Simulation summary

Within vdW-DF-C09, CuAu-I ordered InGaAs2 (P-4m2) (+1.5% biaxial strain in the (001) plane, other dimensions held) is found to have a lowest zone-center optical phonon frequency (negative if imaginary) of 59.48 1/cm.
Within DFT (LDA), alpha-Ga is found to have a DOS near EF (about ±0.4 eV) of 0.214 states/eV per atom.
GeSi5 (#119) ((110)-plane biaxial strain: -1%) was studied in DFT (PBEsol), where its lowest zone-center optical phonon frequency (negative if imaginary) equals 104.3 1/cm.
NbRu3O8 (Cmmm) (-3% uniaxial strain along [100]) was studied in revPBE, where its calculated electronic band gap equals 0.00 eV.